Calculated properties

At the r²SCAN+rVV10 level, wurtzite ZnO doped with 25% Be on the cation sites ((0001) film, -2% biaxial strain, one Zn₃₆Be₁₂O₄₈ SQS) (remark: not checked against measurements; linear only in small strains) shows a thickness coupling coefficient kt² of 1.5 %.
At the RPBE level, the Ti_Sc defect in L12 scandium trialuminide (remark: not checked against measurements) shows a relaxation volume of -7.0 Å3, a slope of the defect formation energy versus biaxial strain in the (001) plane (tensile positive) of 56 meV/% and a strain coefficient of the formation energy for uniaxial stress along [100], tension positive of 23 meV/%.